DFT results

Formula & Symmetry & Case & Functional & Result \\
\hline
MgRu4Si3 & No. 229 & (321) slab & DFT (r2SCAN) & surface energy per unit area 2.28 J/m² \\
ZrSi2 & Cmcm & - & DFT (r2SCAN) & minimum over directions of the phonon-limited resistivity ρ at room temperature (r2SCAN, with SOC correction if any) 12.50 μΩ-cm \\
As2SeY3 & No. 71 & - & DFT (r2SCAN) & electrical resistivity of a square nanowire 8 nm wide at room temperature (r2SCAN) 32.9 μΩ-cm \\
GaGeI & Cmcm & temperature: 300, grain: 20, mass of: I, mass: 300.0 & Boltzmann equation in r2SCAN+rVV10, with I's mass set to 300 & average lattice thermal conductivity at room temperature (BTE, r2SCAN) with the atomic mass of one element changed 4.84 W/m·K; lattice thermal conductivity along the most conductive direction at room temperature (BTE, r2SCAN, atomic mass of one element changed) 8.85 W/m·K; r2SCAN BTE phonon thermal conductivity κph in the direction of poorest heat conduction at room temperature, with one element assigned a different mass 0.57 W/m·K; ratio of κph along the most conductive direction to that along the least conductive at room temperature with one element assigned a different mass (Boltzmann transport, r²SCAN meta-GGA) 15.65; isotopically pure average lattice thermal conductivity at room temperature (r2SCAN, BTE, one element's mass changed) 4.93 W/m·K; mean relative phonon linewidth at room temperature (BTE, r2SCAN, one element's mass changed) 1.27 % \\
DyTiSbO6 & Pna21 & - & DFT (r2SCAN) & shear elastic modulus 101 GPa; Young's modulus E 258 GPa \\
Al12CdMg16 & No. 217 & - & DFT (r2SCAN) & E_f 0.00 eV atom⁻¹ \\
orthorhombic zinc germanium dinitride & - & - & Boltzmann equation in r2SCAN & fractional contribution of intermode tunnelling to κph at room temperature from the phonon Boltzmann equation in r2SCAN 0.32 %; κL anisotropy (max/min) at room temperature from the r²SCAN phonon BTE 1.07; κ_lat along the lowest-conductivity axis (T = 300 K, BTE, r²SCAN) 61.88 W/m·K; r2SCAN BTE mode-averaged phonon linewidth normalized by frequency at room temperature 0.73 %; isotropic average of the lattice thermal conductivity at room temperature at the r2SCAN level 63.95 W/m·K \\
rhombohedral diindium trioxide & - & - & r2SCAN+U & net magnetization 0.00 μB per atom \\